| Crystal | Space group | System | Theory | Remark | Result |
|---|---|---|---|---|---|
| Pt₂Al₃ | P3̄m1 | +2.25% shear, axes [0001] and [11̄00] | CHGNet 0.3.0 (machine-learned potential) | - | energy relative to the unstrained cell 0.517 meV/atom; shear stress 0.384 GPa |
| UCd₂O₅ | C2/c | (001) plane strained biaxially by +2% | HISS+SOC | doubtful | electron effective mass 8.16 m_e |
| NaAuH₂S₂ | Pm | - | r2SCAN | - | mean distance from the Au site to its 3 nearest neighbours 2.484 Å |
| NbRu₂Ag | P4/mmm | - | PET-OMat-S (machine-learned potential) | - | shear modulus (Hill average) 99.31 GPa; Young's modulus (Hill average) 258.0 GPa; elastic constant C11 303.7 GPa; elastic constant C12 134.4 GPa; elastic constant C13 191.0 GPa; elastic constant C33 292.1 GPa |